compound, symmetry, system, theory, remark, result
gaseous tetramethoxozirconium (Zr(OMe)4), -, "C atom (bonded to 3 H and O; one of 4 alike), isolated, in vacuum", r2SCAN on r2SCAN+rVV10 geometries, -, "Bader effective charge of carbon in the ground state 0.55 e; final-state Bader charge of C, including the core-hole charge -0.51 e"
α-cristobalite SiO₂(101) slab terminated by 2.4 Me3SiO and 2.4 OH groups per nm² of surface, -, "C atom (in CH2O2; bonded to H and 2 O, and to C of the surface) of reacted HCOOH (turned into C2H5O2 (with CH3 from the slab, on Si)), adsorbed at an areal density of 0.61/nm²", r2SCAN on r2SCAN+rVV10 geometries, one of several forms of this termination; other products may be lower, "Bader effective charge of carbon in the ground state 1.04 e; final-state Bader charge of C, including the core-hole charge -0.05 e; Bader electrons gained by the adsorbate upon core-hole creation (overestimates the charge transfer) 0.64"
clean (100) surface of TiN, -, "C atom (bonded to 3 H and C) of intact adsorbed BuOH, adsorbed at an areal density of 0.86/nm²", r2SCAN on r2SCAN+rVV10 geometries, the hole is probably overscreened in this small cell, "final-state Bader charge of C, including the core-hole charge -1.17 e; Bader electrons gained by the adsorbate upon core-hole creation (overestimates the charge transfer) 0.57"
adsorbate-free Mo (110) facet, -, "C atom (in CH3Al; bonded to 3 H and Al) of reacted AlHMe2 (split into CH3Al (on Mo), H (on Mo) and CH3 (on Mo)), adsorbed at an areal density of 0.89/nm²", r2SCAN on r2SCAN+rVV10 geometries, "other products may be lower; a charge-transfer final state, so the main line may lie higher", "final-state Bader charge of C, including the core-hole charge -1.37 e; Bader electrons gained by the adsorbate upon core-hole creation (overestimates the charge transfer) 0.90"
pristine NiSi(010) in the Pnma setting with b as the smallest lattice parameter, -, "C atom (bonded to H and 2 C, and to Ni of the surface; one of 2 alike) of intact adsorbed benzene, adsorbed at an areal density of 0.89/nm²", r2SCAN on r2SCAN+rVV10 geometries, "the thin slab distorts; the surface is metastable, as it has a lower form", "Bader effective charge of carbon in the ground state -0.12 e; final-state Bader charge of C, including the core-hole charge -1.22 e; Bader electrons gained by the adsorbate upon core-hole creation (overestimates the charge transfer) 0.78"
aluminium arsenide, F4̄3m, "C_As at the (111) intrinsic stacking fault, in the q = -1 charge state", r2SCAN meta-GGA, -, "Q_Bader(C), site nearest the fault plane -2.93 e; nearest-neighbour distance of C at the site closest to the fault plane 2.019 Å; Q_Bader(C), far from the fault -2.92 e; dNN(C) far from the fault 2.019 Å"
Ru(0001)-(2×2) with 0.25 ML of O in hcp sites, -, "C atom (in C10H9Ru; bonded to H, 2 C and Ru; one of 8 alike) of the adsorbed product of the step RuCp2 → C10H9Ru* + H* (RuCp2 dissociates at a C-H bond of a ring), adsorbed at an areal density of 0.99/nm²", r2SCAN on r2SCAN+rVV10 geometries, "the product may have lower forms; the hole is probably overscreened in this small cell; a charge-transfer final state, so the main line may lie higher", "final-state Bader charge of C, including the core-hole charge -1.22 e; Bader electrons gained by the adsorbate upon core-hole creation (overestimates the charge transfer) 0.57"
amorphous Al₂O₃ surface with OH at an areal density of 7.2 nm⁻², -, "C atom (bonded to 3 H and C) of intact adsorbed BuOH, adsorbed at an areal density of 0.90/nm²", r2SCAN on r2SCAN+rVV10 geometries, "one small patch, and a learned potential made the glass; the surface is metastable, as it has a lower form", "Bader effective charge of carbon in the ground state -0.01 e; final-state Bader charge of C, including the core-hole charge -1.11 e; Bader electrons gained by the adsorbate upon core-hole creation (overestimates the charge transfer) 0.06"
bare AlN(10-10), -, "C atom (in C4H12NSi; bonded to 3 H and N; one of 2 alike) of reacted SiMe2(NMe2)2 (split into C4H12NSi (on Al and N) and C2H6N (on Al)), coverage 1.08 per nm²", r2SCAN on r2SCAN+rVV10 geometries, other products may be lower, "Bader effective charge of carbon in the ground state 0.29 e; final-state Bader charge of C, including the core-hole charge -0.81 e; Bader electrons gained by the adsorbate upon core-hole creation (overestimates the charge transfer) 0.16; highest minus lowest initial-state C 1s core-level shift (CLS) among like atoms 0.25 eV"
adsorbate-free Cu (111) facet, -, "C atom (in CH3In; bonded to 3 H and In) of reacted InMe3 (split into CH3In (on Cu) and 2 × CH3 (on Cu)), adsorbed at an areal density of 1.14/nm²", r2SCAN on r2SCAN+rVV10 geometries, "other products may be lower; the hole is probably overscreened in this small cell; a charge-transfer final state, so the main line may lie higher", "final-state Bader charge of C, including the core-hole charge -1.19 e; Bader electrons gained by the adsorbate upon core-hole creation (overestimates the charge transfer) 0.93"
clean (110) surface of RuAl, -, "C atom (in C8H12Pt; bonded to H and 2 C, and to Ru of the surface; C-C 1.46 to 1.47 Å, C-surface Ru 2.16 Å) of reacted Pt(MeCp)Me3 (split into C8H12Pt (on Al and Ru), CH3 (on Al and Ru) and H (on Ru)), adsorbed at an areal density of 1.00/nm²", r2SCAN on r2SCAN+rVV10 geometries, other products may be lower, "Bader effective charge of carbon in the ground state -0.30 e; final-state Bader charge of C, including the core-hole charge -1.15 e; Bader electrons gained by the adsorbate upon core-hole creation (overestimates the charge transfer) 0.88"
gaseous bis(tert-butyl)tellurium (Te(tBu)2), -, "C atom (bonded to 3 C and Te; one of 2 alike), isolated molecule", r2SCAN on r2SCAN+rVV10 geometries, -, "Bader effective charge of carbon in the ground state -0.16 e; final-state Bader charge of C, including the core-hole charge -1.08 e"
adsorbate-free Co (0001) facet, -, "C atom (in C10H9Ru; bonded to 2 C and Ru, and to 3 Co of the surface) of reacted RuCp2 (split into C10H9Ru (on Co) and H (on Co)), adsorbed at an areal density of 1.19/nm²", r2SCAN on r2SCAN+rVV10 geometries, other products may be lower, "Bader effective charge of carbon in the ground state -0.46 e; final-state Bader charge of C, including the core-hole charge -1.15 e; Bader electrons gained by the adsorbate upon core-hole creation (overestimates the charge transfer) 0.71"
"hydroxylated monoclinic HfO2(-111), with 2.3 terminal OH and 2.3 bridging OH per nm²", -, "C atom (bonded to 2 H, N and C; one of 3 alike) of intact adsorbed NEt3, coverage 0.76 per nm²", r2SCAN on r2SCAN+rVV10 geometries, -, "Bader effective charge of carbon in the ground state 0.28 e; final-state Bader charge of C, including the core-hole charge -0.78 e; Bader electrons gained by the adsorbate upon core-hole creation (overestimates the charge transfer) 0.12; highest minus lowest initial-state C 1s core-level shift (CLS) among like atoms 0.21 eV"
a-Si₃N₄ with 4.3 NH₂/nm² and 4.3 NH/nm², -, "C atom (bonded to 3 H and C) of intact adsorbed butanal, adsorbed at an areal density of 0.86/nm²", r2SCAN on r2SCAN+rVV10 geometries, "one small patch, and a learned potential made the glass; the surface is metastable, as it has a lower form; at best metastable, as a reacted form is lower", "Bader effective charge of carbon in the ground state 0.02 e; final-state Bader charge of C, including the core-hole charge -1.09 e; Bader electrons gained by the adsorbate upon core-hole creation (overestimates the charge transfer) 0.13"
"Si0.5Ge0.5(100)-(2×1), with one H on each dimer atom", -, "C atom (in C2H5; bonded to 3 H and C) of reacted ZnEt2 (split into C2H5Zn (on Ge) and C2H5 (on Si)), coverage 0.82 per nm²", r2SCAN on r2SCAN+rVV10 geometries, one random arrangement of the alloy; other products may be lower, "Bader effective charge of carbon in the ground state 0.01 e; final-state Bader charge of C, including the core-hole charge -1.10 e; Bader electrons gained by the adsorbate upon core-hole creation (overestimates the charge transfer) 0.20"